We ran PBEsol ΔSCF on r2SCAN+rVV10 geometries on a surface Zn atom (bonded to 3 O, and to Cl of the adsorbate; level with the adsorbate-free surface's top heavy atom; Zn-O 1.89 to 2.00 Å, Zn-adsorbate Cl 2.46 Å) beside reacted HCl (split into Cl (on Zn) and H (on O)) on bare wurtzite ZnO(10-10) (coverage 0.75 per nm²) (remark: its lab check passed, but had no case like this; its calibration, in a metal, may not carry over; other products may be lower) and found that its core-level Zn 2p3/2 binding energy (from the vacuum level of the adsorbate-free surface, calibrated to one measured line) is 1026.37 eV.